According to r2SCAN with half a core hole, an O atom (of a hydroxyl; neighbours Zn at 2.03 Å (which has 4 O), Zn at 2.07 Å (4 O), In at 2.33 Å (6 O); H at 0.965 Å; 0.97 Å from the defect) at interstitial H (charge +1; as a hydroxyl; nearest metals Zn at 2.6 Å, Zn at 2.6 Å, Zn at 2.7 Å, In at 2.9 Å and Ga at 3.1 Å) in amorphous InGaZnO4 (cooled at 270 K/ps) (1 eV broadening, energy scale calibrated to ZnO's measured peak) (remark: not checked against measurements; a learned potential made the glass) has an absolute height of the 1st of 5 peaks in the oxygen K-edge absorption spectrum of 1.16 Mb, an O K-edge absorption cross section at the 2nd of 5 peaks of 1.13 Mb, an O K-edge NEXAFS cross section at the 3rd of 5 maxima of 0.75 Mb, an O K-edge XAS peak cross-section (peak 4 of 5) of 0.66 Mb and an O K-edge XAS peak cross-section (peak 5 of 5) of 0.52 Mb.
According to r2SCAN with half a core hole, an O atom (neighbours Zn at 2.08 Å (which has 4 O), In at 2.11 Å (4 O), In at 2.11 Å (5 O), In at 2.35 Å (6 O); 1.98 Å from the defect) at an O vacancy (charge +2; the missing O was bonded to 2 In and 2 Zn; nearest metals Zn at 2.1 Å, In at 2.3 Å, In at 2.3 Å, Zn at 2.4 Å and Zn at 3.5 Å) in amorphous InGaZnO_x (In/Ga/Zn molar ratio 2/1/3) (spectral broadening 1 eV, measured ZnO peak used as the energy calibration standard) (remark: not checked against measurements; a learned potential made the glass) has an absolute height of the 1st of 4 peaks in the oxygen K-edge absorption spectrum of 0.93 Mb, an O K-edge absorption cross section at the 2nd of 4 peaks of 0.89 Mb, an O K-edge NEXAFS cross section at the 3rd of 4 maxima of 0.73 Mb and an O K-edge XAS peak cross-section (peak 4 of 4) of 0.63 Mb.
According to r2SCAN with a full core hole, an O atom (neighbours In at 2.01 Å (which has 5 O), In at 2.02 Å (5 O), In at 2.11 Å (6 O)) in amorphous In-Zn oxide (In:Zn = 5:1) (defect-free, quenched sample 7, rearranged to a lower form, 1 eV broadening, energy scale calibrated to ZnO's measured peak) (remark: not checked against measurements; a learned potential made the glass) has an absolute height of the 1st of 4 peaks in the oxygen K-edge absorption spectrum of 0.84 Mb, an O K-edge absorption cross section at the 2nd of 4 peaks of 0.86 Mb, an O K-edge NEXAFS cross section at the 3rd of 4 maxima of 0.67 Mb and an O K-edge XAS peak cross-section (peak 4 of 4) of 0.34 Mb.